compound & case & functional & remark & result \\
\hline
bare AlN(10-10) & band of the antisymmetric N-C stretch of CH3 bonded to N (mixed with the skeletal bend at Al bonded to four N; one mode per cell) at the reacting site after the step SiMe3(NMe2) → SiMe3* + NMe2*, slab model with a cell area of 0.9 nm² & GGA-PBEsol & the product may have lower forms & mean bond distance of the stretching bonds 1.442 Å \\
otherwise H-passivated (110) surface of Ge & band of the symmetric Si-H stretch of SiH3 bonded to Ge (one mode per cell) at the reacting site after the step SiH4(g) → SiH3* + H* (at two bonded surface atoms (bare Ge and bare Ge)), slab model with a cell area of 1.4 nm² & rev-vdW-DF2 & the product may have lower forms & mean bond distance of the stretching bonds 1.497 Å \\
otherwise H-terminated Si(001)-2×1 & band of the antisymmetric C-H stretch of CH3 bonded to Si (2 modes per cell) at the reacting site after the step SiH3CH3(g) → SiH2CH3* + H* (at the two atoms of one dimer (bare Ge and bare Ge)), slab model with a cell area of 2.4 nm² & rev-vdW-DF2 & the product may have lower forms & mean bond distance of the stretching bonds 1.102 Å \\
amorphous SiO$_{2}$ with 4.1 OH/nm² & band of the O-H stretch of OH bonded to Si (2 modes per cell) at the reacting site before the step O-H* + SiPh(OMe)3 → O-SiPh(OMe)2* + MeOH, slab model with a cell area of 1.5 nm² & rev-vdW-DF2 & one small patch, and a learned potential made the glass & mean bond distance of the stretching bonds 0.970 Å \\
amorphous Al$_{2}$O$_{3}$ with 7.2 OH/nm² & band of the Si-O stretch of O bonded to Al and Si (mixed with the Al-O stretch of O bonded to Al and Si; one mode per cell) at the reacting site after the step O-H* + SiMe3(NMe2) → O-SiMe3* + HNMe2, slab model with a cell area of 1.1 nm² & r2SCAN+rVV10 & one small patch, and a learned potential made the glass; the product may have lower forms & mean bond distance of the stretching bonds 1.620 Å; bond-parallel Cartesian force constant k$_{∥}$ between the two bonded atoms 27.9 eV/Å²; participation of the named motion in the band 53 % \\
Si0.5Ge0.5(100), with OH on each dimer's Si and H on its Ge, on alternate sides of the row & band of the Si-O stretch of OH bonded to Si (mixed with the motion of the slab's own bonds; bend of OH bonded to Si; the higher in wavenumber of 2 such; one mode per cell), 1.2 nm² cell & rev-vdW-DF2 & one random arrangement of the alloy & mean bond distance of the stretching bonds 1.677 Å \\
fluorinated wurtzite ZnO(0001), with 5.6 bridging F per nm² & band of the symmetric Zn-F stretch of F bonded to three Zn (mixed with the motion of the slab's own bonds; 6 modes per cell), slab model with a cell area of 1.1 nm² & r2SCAN+rVV10 & the slab has an unscreened polarization field & mean bond distance of the stretching bonds 2.138 Å; bond-parallel Cartesian force constant k$_{∥}$ between the two bonded atoms 1.7 eV/Å² \\
hydroxylated monoclinic HfO2(-111), with 2.3 terminal OH and 2.3 bridging OH per nm² & band of the symmetric C-H stretch of CH3 bonded to C (one mode per cell) at the reacting site after the step O-H* + ZnEt2 → O-ZnEt* + C2H6, 1.3 nm² cell & rev-vdW-DF2 & the product may have lower forms & mean bond distance of the stretching bonds 1.105 Å \\